Calculated properties

Q: What does LAK on r²SCAN geometries give for an O atom (bonded to 3 In and 1 Zn at 2.05 to 2.33 Å) in low-density a-InGaZnO4 model with ρ = 5.24 g·cm⁻³ (melt-quench model no. 6, without defects) (remark: such values missed their lab check; a learned potential made the glass; the sign means little, as η is near 1)?
A: The quadrupole coupling C_Q of ¹⁷O is 2.29 MHz.